Calculated properties

compound, system, theory, remark, result
BF3 on hydroxylated monoclinic HfO2(001) with 7.6 bridging OH per nm², "undissociated, 0.95 molecules/nm²", ωB97M-V//r2SCAN+rVV10, not checked against measurements, E_ad (negative values indicate attraction to the surface) -1.91 eV
OH-terminated α-cristobalite SiO2(101) with 4.9 single Si-OH groups per nm², "band of the O-H stretch of weakly hydrogen-bonded OH bonded to Hf and Si (one mode per cell) at the reacting site after the step O-HfCl3* + tBuOH → O-HfCl2(OtBu)* + HCl (earlier: HfCl4 binds at O-H and loses Cl as HCl), computational cell 1.6 nm² in area", rev-vdW-DF2, not checked against measurements; the product may have lower forms, per-cell infrared absorption intensity for light polarized normal to the surface 0.8 km/mol